Calculated properties

Hf-Ir-Zn compound HfIrZn (space group Pnma, No. 62); r²SCAN, with independent particles; k (film, λ = 248 nm): 2.52; index of refraction of the film at 248 nm: 2.04
V4FeGa (space group C2/m); r²SCAN, with independent particles; k (film, λ = 248 nm): 2.78; index of refraction of the film at 248 nm: 1.48
ScTe₂ (scandium telluride) (space group Immm, No. 71); r²SCAN+rVV10, with independent particles; k (film, λ = 248 nm): 2.16; index of refraction of the film at 248 nm: 1.54
Sr3NiIrO6 (space group R-3c); r²SCAN with the gap of HSE06, with independent particles; k (film, λ = 248 nm): 0.26; index of refraction of the film at 248 nm: 2.43
Ba2CuIrO6 (space group I4/m); r²SCAN with the gap of HSE06, with independent particles; k (film, λ = 248 nm): 0.35; index of refraction of the film at 248 nm: 1.74
In₆TeO₁₂ (space group R-3, No. 148); r²SCAN with the gap of HSE06, with independent particles; k (film, λ = 248 nm): 0.34; index of refraction of the film at 248 nm: 2.22
ScCoSi (scandium cobalt silicide) (space group Pnma, No. 62); r²SCAN, with independent particles; k (film, λ = 248 nm): 2.12; index of refraction of the film at 248 nm: 2.21
Sn4SbSe7 (space group P-3m1); r²SCAN+rVV10, with independent particles; k (film, λ = 248 nm): 2.27; index of refraction of the film at 248 nm: 1.58
Sr₂GaGeN (space group P2₁/m, No. 11); r²SCAN with the gap of HSE06, with independent particles; k (film, λ = 248 nm): 1.72; index of refraction of the film at 248 nm: 2.05
inverse spinel NFO (space group Imma, No. 74); r²SCAN with the gap of HSE06, with independent particles; k (film, λ = 248 nm): 1.22; index of refraction of the film at 248 nm: 2.93
La-Pt-Ag compound LaPtAg (space group Cmcm, No. 63); r²SCAN, with independent particles; k (film, λ = 248 nm): 2.15; index of refraction of the film at 248 nm: 1.77
Sc₃Hf₅N₈ (scandium hafnium nitride) (space group R-3m, No. 166); r²SCAN, with independent particles; k (film, λ = 248 nm): 0.82; index of refraction of the film at 248 nm: 2.58
MgNi₂Ge₂ (magnesium nickel germanide) (space group I4/mmm, No. 139); r²SCAN, with independent particles; k (film, λ = 248 nm): 2.10; index of refraction of the film at 248 nm: 1.71
Ca3SnTe4 (space group R-3m); r²SCAN with the gap of HSE06, with independent particles; k (film, λ = 248 nm): 2.54; index of refraction of the film at 248 nm: 1.66
Sr2PtGa (space group R3m); r²SCAN, with independent particles; k (film, λ = 248 nm): 1.20; index of refraction of the film at 248 nm: 1.30
gadolinium orthovanadate (space group I4₁/amd, No. 141); r²SCAN+U with the gap of HSE06, with independent particles; k (film, λ = 248 nm): 0.12; index of refraction of the film at 248 nm: 2.75
Ge₂TeSe (space group Pm, No. 6); r²SCAN+rVV10, with independent particles; k (film, λ = 248 nm): 2.41; index of refraction of the film at 248 nm: 1.33
Zr₂ZnN (zirconium zinc nitride) (space group Cmcm, No. 63); r²SCAN, with independent particles; k (film, λ = 248 nm): 1.72; index of refraction of the film at 248 nm: 2.26
Sm-Pd-Ga compound Sm₂PdGa₃ (space group Cm, No. 8); r²SCAN, with independent particles; k (film, λ = 248 nm): 2.48; index of refraction of the film at 248 nm: 1.64
Ca₃Au₇Sn₂Ge₂ (calcium gold tin germanide) (space group Imm2, No. 44); r²SCAN, with independent particles; k (film, λ = 248 nm): 1.90; index of refraction of the film at 248 nm: 1.43
Pd₂Ge (palladium germanide) (space group Pnma, No. 62); r²SCAN, with independent particles; k (film, λ = 248 nm): 1.97; index of refraction of the film at 248 nm: 1.86
Ba₂Ir₃O₈ (barium iridium oxide) (space group C2/m, No. 12); r²SCAN with the gap of HSE06, with independent particles; k (film, λ = 248 nm): 0.66; index of refraction of the film at 248 nm: 2.27
ThNiHg (space group Cmcm); r²SCAN, with independent particles; k (film, λ = 248 nm): 2.55; index of refraction of the film at 248 nm: 1.48
CuSn₂As₃ (copper tin arsenide) (space group Cc, No. 9); r²SCAN, with independent particles; k (film, λ = 248 nm): 2.83; index of refraction of the film at 248 nm: 2.01